Calculations on Mg-doped polar orthorhombic Hf0.5Zr0.5O2 (Pca2₁) with Mg on 6.25% of cation sites and charge-compensating vacancies on 3.12% of O sites (Hf15Zr15Mg2O62 SQS supercell, one configuration, matched to the polar phase's (111) plane at -2% biaxial strain, own lowest-energy orientation) with r2SCAN+rVV10 yield an effective number of nearest neighbors of Mg of 5.4, a mean bond length at Mg sites of 2.075 angstrom, an effective number of nearest neighbors of Hf of 6.6, a mean bond length at Hf sites of 2.111 angstrom, an effective number of nearest neighbors of Zr of 6.6 and a mean bond length at Zr sites of 2.129 angstrom.

With r2SCAN+rVV10, we obtain for Pbca-ZrO2 (antipolar orthorhombic polymorph) (in-plane cell vectors of the polar phase's (101) plane scaled by +1% biaxial strain, own orientation of lowest energy) a mean Bader charge on Zr atoms of 2.69 e and a mean Bader charge on O atoms of -1.35 e.

Calculations on intact adsorbed H2O2 on clean GaAs(110) (surface concentration Γ = 0.74 nm⁻²) with r2SCAN on r2SCAN+rVV10 geometries (remark: at best metastable, as a reacted form is lower) yield a change in vacuum level on adsorption (after minus before) of 0.11 eV.

With r2SCAN+rVV10, we obtain for the Ru monomer at an A step (square microfacet) on Zn(0001) (remark: this method missed its lab check on barriers; the adatom is metastable, as it's lower once it enters or rearranges the surface; the adatom is partly embedded, or the surface buckles under it; probably depends on the cell's size) an Ed for hopping along the lower side of the step edge of 0.566 eV.

Calculations on B-steps, running along a close-packed direction with triangular microfacets, on the (111) surface of Co (space group Fm-3m) (vicinal model: unreconstructed (331), single-height steps, terrace width = 5.0 Å) with r2SCAN+rVV10 on rescaled PBEsol geometries (remark: this method missed its lab check) yield a step energy per repeat unit along the edge of 442 meV and a ledge energy per unit length of 178.2 meV/Å.

With PBEsol on r2SCAN geometries, we obtain for tin interstitial in amorphous In2O3 (net charge +4, Fermi energy at midgap, cell average over ground-state sites) (remark: not checked against measurements; a learned potential made the glass) a solution energy relative to bulk Sn of -4.51 eV and an E_sol vs. isolated Sn atom of -8.07 eV.

Calculations on a single Re atom adsorbed on Hf(0001) with PBEsol (remark: the same calculation in r2SCAN+rVV10 missed its lab check on barriers) yield a ΔE_hop, easy direction of 0.351 eV.

Calculations on a neutral O atom on As's site in bare GaAs(110) (lateral cell area of 1.35 nm²) with r2SCAN+rVV10 (remark: includes a rearrangement of the surface) yield a q(O) from Bader partitioning, first atomic layer of -1.28 e, a Bader charge of the O atom in the third atomic layer of -1.29 e and a net Bader charge on the O atom, fourth atomic layer of -1.29 e.

With r2SCAN, we obtain for hydrogen interstitial (H_i) in a-Al-Sn-Zn-O with Al:Sn:Zn = 1:2:4 (average over sites) (remark: a learned potential made the glass; not checked against measurements) a lowest single-hop oxygen-to-oxygen proton migration barrier, charge +1 of 0.61 eV.

With r2SCAN, we obtain for NbN (space group Fm-3m) (in shear on (111) along [-1-12], other stresses relaxed) (remark: in r2SCAN the structure is unstable, or nearly so, even before it's strained) a normal strain εn across the shear plane at γ = 1.4% of 0.0 %, a normal strain εn across the shear plane at γ = 3.5% of 0.2 %, a normal strain εn across the shear plane at γ = 7% of 0.8 %, a normal strain εn across the shear plane at γ = 10.5% of 1.7 %, a normal strain εn across the shear plane at γ = 14% of 3.5 % and a normal strain εn across the shear plane at γ = 17.5% of 6.2 %.

With PBEsol + non-self-consistent spin-orbit coupling on rescaled r2SCAN geometries, we obtain for an unsupported (111) film with a thickness of 1.69 nm, made of HfN (space group Fm-3m) (thickness 13 atomic layers, two Hf-terminated surfaces, T = 300 K, I ∥ [10-1]) (remark: not checked against measurements; functionals differ widely on its moments) a ballistic Landauer conductance per width of 16.7 G₀/nm, a ballistic conductance per unit cross-sectional area of 0.770 ×10¹⁵ S/m², an area-normalized ballistic conductance relative to bulk of 0.671 and a conductivity ratio σ/σ_bulk assuming equal, constant relaxation times of 0.307.

With r2SCAN, we obtain for a Ga atom (bonded to 4 O; 3.39 Å from the defect) at an O vacancy with one H 3.7 Å away (charge -1; as H on metal; the missing O was bonded to 2 In and 1 Ga; the metals nearest to the vacant site are In at 2.0 Å, In at 2.0 Å, In at 3.4 Å, In at 3.4 Å and In at 3.5 Å) in a-In-Ga-O (cation ratio In:Ga = 3:1) (remark: not checked against measurements; a learned potential made the glass; metals trap two of the electrons, and in HSE06 such forms are almost never as stable as charge +1; without the cell's charged background, about 0.2 eV higher per unit of positive charge; with the core hole its sign may differ) an initial-state Ga 1s core-level binding energy shift relative to the Ga average in the defect-free film of -0.36 eV and a change in the atom's initial-state Ga 1s binding energy on introducing the defect of -0.28 eV.

Calculations on H-adsorbed β-Si3N4(0001) (rearranged, initially bare, 9.3 atoms/nm²) (A = 1.50 nm² per surface cell) with r2SCAN+rVV10 (remark: a rebuilt layer, which a real surface needn't reach) yield a vacuum level shift relative to the unmodified surface, referenced to the electrostatic potential deep in the slab of -1.14 eV.

Calculations on Sc-O bond scission in Sc(OH)2(H2O)-OSi(OH)3 (Sc silicate cluster model) by H2O2 in water without O-O bond cleavage (3 additional explicit water molecules, 1 M etchant, pathway in which the metal first binds the incoming group) with ωB97M-V/C-PCM//B3LYP-D4 (remark: this method missed its lab check; the metal has fewer neighbors than in many solids, so may react far more easily than its film; the metal may hold too few waters; ωB97M-V's barriers on metals are below measured ones; forms with a further bridge, which can be much lower, were left out) yield a ΔG‡ at 25 °C (maximum rise in G from the reactants or any prior on- or off-path minimum) of 43.4 kJ mol⁻¹ and a log10 of the per-bond transition state theory rate in s⁻¹ at 25 °C in 1 M etchant of 5.2.

Calculations on the aqueous cleavage of the Si-N bond of Si(CH3)2(NH2)-NHSiH3 (a cluster model of SiCN) by HF2⁻ with NH4⁺ (3 further explicit waters, etchant at 1 mol/L, its parts already together, associative path) with r2SCAN-D4/SMD//B3LYP-D4 (remark: this method missed its lab check) yield a Gibbs energy change ΔG for forming the prereaction complex from the separated reactants at 25 °C of -1.0 kJ mol⁻¹, an activation free energy from the separated reactants to the first transition state (Si–F bond formation) at 25 °C of 23.7 kJ mol⁻¹, a relative Gibbs energy of intermediate 1 (adduct, 25 °C, separated reactants = 0) of -19.7 kJ mol⁻¹, a ΔG(IM2) relative to isolated reactants (adduct, T = 25 °C) of 11.8 kJ mol⁻¹, a free energy of the third transition state (Si-N bond breaking) with respect to the isolated reactants at 25 °C of 14.9 kJ mol⁻¹ and a Gibbs free energy change from the separated reactants to the product complex at 25 °C of -18.7 kJ mol⁻¹.

With LAK + Landauer transport, we obtain for N at the grain boundary of a Σ7 (321)[-111] symmetric tilt bicrystal of fcc Cu (interstitial segregant, 4.18 atoms/nm² of boundary) (remark: the same calculation in r2SCAN missed its lab check on pure metals' clean boundaries; may not be converged) a solute-induced increase in specific grain boundary resistance of 0.738 fΩ m², a resistance–area product (RA) of 0.900 fΩ m², a mean reflection coefficient for electrons of 50.7 % and a Landauer–Büttiker conductance per unit area of 0.5627 ×10¹⁵ S/m².

Calculations on the reaction Ni(CH2CHCH2)(Cp)* → Ni(cyclo[CCHCHCHCH])(CH2CHCH2)* + H* on Ni-terminated δ-Ni2Si(100) (axes b < a < c) precovered with 5.7 CH3 per nm² (lateral cell area: 1.05 nm²) with harmonic transition-state theory on optB88-vdW//rev-vdW-DF2 (remark: the same calculation in rev-vdW-DF2 missed its lab check on clean surfaces' barriers; the layer rearranges into a higher form than its reference, and a lower one may exist; the barrier may be too low, as DFT didn't follow the whole path; any barrier to entering the layer is left out; may be too fast, as any rise to the separated fragments isn't counted) yield a base-10 logarithm of the reaction probability per incident gas molecule at 300 °C, if not blocked by the layer of -1.8.

Calculations on MgAl2O4 (space group Fd-3m) (spinel structure, shear on (111) along [-1-12], other stresses relaxed) with r2SCAN yield a true shear stress at a shear strain of 21% of 18.1 GPa.

With PBEsol, we obtain for the band of the rock of CH3 bonded to C (mixed with the twist of CH2 bonded to C and Zn; the 3rd highest in wavenumber of 4 such; 3 modes per cell) at the reacting site after the step ZnEt2 → ZnEt* + Et* on uncovered (111) face of rhodium (A_cell = 1.0 nm²) (remark: such values missed their lab check in r2SCAN+rVV10; the product may have lower forms) an intensity-weighted average harmonic wavenumber of 888 cm⁻¹.

With r2SCAN + T-matrix and Boltzmann transport, we obtain for Ba on In's site in zinc-blende InP (space group F-43m) (charge -1, no free-carrier scattering, 1e20 defects/cm³, 300 K, relaxation-time approximation) (remark: this method missed its lab check on dopants that give free carriers; the defect's scattering is probably a little low; rough, as an atom is too loosely held to be harmonic; its structure depends on the supercell's size) a frequency below which phonons carry 50% of the heat of 1.8 THz and a mean free path below which phonons carry 50% of the heat of 140 nm.

With harmonic transition-state theory on r2SCAN+rVV10//rev-vdW-DF2, we obtain for dissociation of adsorbed CH3O into CH3* and O* on Al-terminated ZrAl3(110) (D0₂₃ structure) (remark: the same calculation in rev-vdW-DF2 missed its lab check on barriers) a log10 of the forward rate constant in s⁻¹ at 200 °C of 0.0, a log10 of the forward rate constant in s⁻¹ at 300 °C of 2.4, a log10 of the forward rate constant in s⁻¹ at 400 °C of 4.2 and a log10 of the backward rate constant in site⁻¹ s⁻¹ at 300 °C and unit coverages of -7.1.

With binary-encounter-Bethe (BEB) theory on G0W0 levels//ωB97X-D3(BJ), we obtain for gaseous IrO (name: iridium monoxide) (remark: not checked against measurements; a ground state's spin is unsure) a total electron-impact ionization cross section at 10 eV of 0.281 Å², a total electron-impact ionization cross section at 12 eV of 1.08 Å², a total electron-impact ionization cross section at 15 eV of 2.37 Å², a total electron-impact ionization cross section at 20 eV of 4.34 Å², a total electron-impact ionization cross section at 30 eV of 6.69 Å² and a total electron-impact ionization cross section at 50 eV of 8.46 Å².

With ωB97M-V//ωB97X-D3(BJ), we obtain for the homogeneous gas-phase reaction of the Ta(N(CH3)2)5 precursor with SiH2Cl2 (silylated product Ta(N(CH3)2)4(SiHCl2), byproduct HN(CH3)2) (remark: not checked against measurements) a ΔH of reaction at 298 K of 43.8 kJ mol⁻¹, a Gibbs free energy of reaction at 100 °C and 1 bar of 39.7 kJ mol⁻¹, a Gibbs free energy of reaction at 200 °C and 1 bar of 39.4 kJ mol⁻¹, a Gibbs free energy of reaction at 300 °C and 1 bar of 39.2 kJ mol⁻¹ and a Gibbs free energy of reaction at 400 °C and 1 bar of 39.2 kJ mol⁻¹.

With transition-state theory on RPBE//r2SCAN+rVV10, we obtain for the reaction Si-H* + AlMe3 → Si-Me* + AlHMe2 (ligand's swap with surface hydrogen) on Si(100)-(2×1) with a monolayer of hydrogen (one H on every dimerized Si) (lateral cell size 1.18 nm²) (remark: not checked against measurements) a log10 of the gas-surface reaction rate per available site (s⁻¹) at a reactant partial pressure of 1 Torr and 100 °C of -20.3, a log10 of the gas-surface reaction rate per available site (s⁻¹) at a reactant partial pressure of 1 Torr and 200 °C of -16.1, a log10 of the gas-surface reaction rate per available site (s⁻¹) at a reactant partial pressure of 1 Torr and 300 °C of -13.3 and a log10 of the gas-surface reaction rate per available site (s⁻¹) at a reactant partial pressure of 1 Torr and 400 °C of -11.4.

With r2SCAN, we obtain for a nickel-for-zinc substitution in Zn4SeS3 (space group P-43m) (ordered alloy) an unpaired electron number in the q = +1 state of 3, an unpaired electron number in the q = 0 state of 2, an unpaired electron number in the q = -1 state of 1, a Ni site-projected magnetic moment inside the PAW augmentation sphere, defect charge +1 of 1.53 μB, a Ni site-projected magnetic moment inside the PAW augmentation sphere, defect charge 0 of 1.46 μB and a Ni site-projected magnetic moment inside the PAW augmentation sphere, defect charge -1 of 0.89 μB.

Calculations on the sublimation BeCl2(s) → BeCl2(g) (framework structure, space group I41/acd, 16 formula units per primitive cell) with rev-vdW-DF2 (remark: this method missed its lab check on differences between like compounds; this functional's sublimation energies depend on the pseudopotentials) yield a static sublimation energy without vibrational contributions of 133.5 kJ mol⁻¹ and a sublimation enthalpy ΔH_sub at 298 K of 130.4 kJ mol⁻¹.

With r2SCAN, we obtain for a Zn atom (bonded to 4 O; 2.85 Å from the defect) at interstitial H (charge -1; as a hydroxyl; nearest metals Zn at 2.3 Å, Zn at 2.4 Å, Ga at 2.6 Å, Zn at 2.9 Å and Ga at 2.9 Å) in a-Ga-Zn-O (cation ratio Ga:Zn = 1:1) (remark: not checked against measurements; a learned potential made the glass; metals trap two of the electrons; includes a lasting rearrangement of the glass; without the cell's charged background, about 0.2 eV higher per unit of positive charge; with the core hole its sign may differ) an initial-state Zn 1s core-level binding energy shift relative to the Zn average in the defect-free film of -0.09 eV and a change in the atom's initial-state Zn 1s binding energy on introducing the defect of 0.00 eV.

Calculations on Mn on Al's site in wurtzite AlN (space group P63mc) (charge -1, spin 5/2, about C3v symmetry, nucleus: Al with 4 N at 1.89 Å, 4.99 Å from the atom with the most spin) with PBEsol on HSE06 geometries (remark: the isotropic part lacks core polarization) yield an isotropic ²⁷Al HFCC of 1.98 MHz and an axial part b of the aluminum-27 hyperfine interaction (A∥ = A_iso + 2b) of 0.28 MHz.

With r2SCAN, we obtain for an O atom (bonded to 1 Ga and 2 Zn; 3.31 Å from the defect) at an O vacancy (charge 0; the missing O was bonded to 4 Zn; nearest metals Zn at 1.6 Å, Zn at 1.7 Å, Zn at 1.7 Å, Zn at 2.0 Å and Zn at 3.1 Å) in a-Ga-Zn-O (cation ratio Ga:Zn = 1:5) (remark: not checked against measurements; a learned potential made the glass; with the core hole its sign may differ) an initial-state O 1s core-level binding energy shift relative to the O average in the defect-free film of -0.07 eV and a change in the atom's initial-state O 1s binding energy on introducing the defect of 0.13 eV.

Calculations on an O atom (bonded to 3 Ga; 3.51 Å from the defect) at an O vacancy with one H 2.4 Å away (charge -1; as H on metal; the missing O was bonded to 4 Ga; the metals nearest to the vacant site are Ga at 1.2 Å, Ga at 1.5 Å, Ga at 3.2 Å, Ga at 3.4 Å and Ga at 3.4 Å) in Ga2O3 in the amorphous phase with r2SCAN (remark: such values missed their lab check; a learned potential made the glass; metals trap two of the electrons) yield a C_Q (e²qQ/h) of ¹⁷O of 4.13 MHz and an EFG asymmetry parameter η of 0.24.

Calculations on an O atom (neighbours In at 2.12 Å (which has 6 O), In at 2.13 Å (6 O), In at 2.21 Å (6 O), In at 2.26 Å (6 O)) in amorphous multicomponent oxide with In, Ga and Zn cations in a mole ratio of 2:1:3 (undefected host, quenched structure no. 7, broadening width 1 eV, energies corrected to reproduce the experimental peak in ZnO) with LAK with a full core hole on r2SCAN geometries (remark: such values missed their lab check; a learned potential made the glass) yield an oxygen K-edge XAS onset (0.25 Mb cross-section threshold) of 531.78 eV, an E_centroid (O K-edge XAS, 528–548 eV) of 538.09 eV, an O K-edge NEXAFS peak position (1st of 3) of 533.7 eV, an O K-edge XAS peak position (peak 2 of 3) of 537.9 eV and an O K-edge XANES peak position (peak 3 of 3) of 540.4 eV.

With HSE06, we obtain for an In atom (bonded to 5 O at 2.11 to 2.20 Å; 5.0 Å from the defect's centre; 2.9 Å into the amorphous InGaZn4O7 from the interface) at an O vacancy with added 2 H (charge +4; 2.0 Å into the amorphous InGaZn4O7 from the interface) in a stack of amorphous HfO2 on amorphous InGaZn4O7 (remark: one small model of the interface; includes a wider rearrangement of the stack; the passivant doesn't stay bonded at the defect) an indium partial atomic charge (IAO scheme, ground state) of 1.10 e.